Computed values

crystal & symmetry & system & theory & remark & result \\
\hline
Ca$_6$LiN$_3$Na$_2$Se$_3$ & C2/m & -1.5% biaxial strain in the (100) plane & r2SCAN & - & a-axis lattice constant 11.14 angstrom; b-axis length 6.646 angstrom; lattice parameter c 7.913 angstrom; density 3.256 g cm⁻³; average nearest-neighbor distance ⟨d$_{NN}$⟩ 2.401 angstrom; shortest Na–neighbor distance in the first coordination shell 2.284 angstrom \\
EuGe$_3$Ni & I4mm & - & BEEF-vdW & doubtful: it includes the strain energy of another functional's geometry & formation energy per atom -0.5 eV atom⁻¹ \\
ordered CdCu$_2$S$_{2.5}$Se$_{0.5}$ & P3m1 & - & PET-OMat-S (machine-learned potential) & without LO-TO splitting & maximum zone-center phonon frequency (no LO-TO splitting) 318 cm⁻¹ \\
Hf$_3$MgN$_4$ & Pm-3m & - & HSE06 & - & formation energy per atom -1.7 eV atom⁻¹ \\
InSbSSe2 & P3m1 & +0.5% uniaxial strain along [11-20] & rev-vdW-DF2 & - & calculated bandgap energy 0.3 eV \\
CCdHf$_2$Mn & P4/mmm & - & PBEsol & - & bulk modulus B$_0$ 179 GPa \\
Mn$_2$Sn & P-62m & spins ferromagnetic & PBEsol & - & a-axis lattice constant 7.327 angstrom; lattice parameter c 3.064 angstrom; density 7.994 g cm⁻³; average nearest-neighbor distance ⟨d$_{NN}$⟩ 2.654 angstrom \\
Ga$_2$Ir$_2$La & P4/nmm & - & PET-OMat-S (machine-learned potential) & - & Hill-averaged shear modulus G$_H$ 31.36 GPa; modulus of elasticity (Hill average) 87.09 GPa; elastic constant C$_{11}$ 180.3 GPa; elastic constant C$_{12}$ 96.65 GPa; elastic constant C$_{13}$ 106.8 GPa; elastic constant C$_{33}$ 192.4 GPa \\